Simulation summary

compound & symmetry & system & theory & remark & result \\
\hline
Al$_{12}$CaO$_{27}$Si$_4$ & P$\bar{3}$, trigonal & - & evGW0 from r2SCAN & - & minimum direct band gap (evGW0) 9.60 eV \\
4H-SiC sample with 10^18 aluminum impurity atoms per cubic centimeter, grown at an anion share of 1 and a temperature of 1700 °C & - & - & our DFT code (r2SCAN) & - & log10 of the hole concentration in cm⁻³ 17.45; supersaturation (μ − μ$_{sat}$) -1.48 eV \\
CuNb$_3$PS$_4$ & Pmm2, orthorhombic & element: Cu, temperature: 600, vacancies: 0 & PET-MAD, by classical dynamics & an upper limit & log₁₀ D$_{tr}$ of Cu in the defect-free crystal at 600 K (uMLIP-MD, value or upper bound) -6.81 cm²/s \\
NaPd & Pm$\bar{3}$m, cubic & - & PBE & - & theoretical band gap 0.00 eV \\
PtSi$_3$Th$_2$ (112) surface & Imm2, orthorhombic & - & r2SCAN+rVV10 & - & surface energy per unit area 1.54 J m⁻² \\
HfO2: monoclinic HfO2 with 2 N and 1 Si added, and 1 Hf and 1 O removed, structure 4d3100 & - & - & r2SCAN & - & energy difference ΔE with respect to the starting configuration -1.26 eV \\
0.8-µm-thick In$_4$AsP$_3$ doped at 2×10¹⁶ cm⁻³ & - & - & VASP (mBJ) & - & breakdown voltage (BV) 36.0 V; log₁₀ tunnelling current density at breakdown -9.29 A/cm²; ionization threshold energy for electrons 3.18 eV; electron drift velocity at the breakdown field 0.498 10⁷ cm/s \\
Rh/Rh(100) (T = 530 K, F = 0.02 ML/s) & - & - & PBE hop and exchange barriers with kinetic Monte Carlo & - & atoms incorporated in the seed via site exchange 0.0 % \\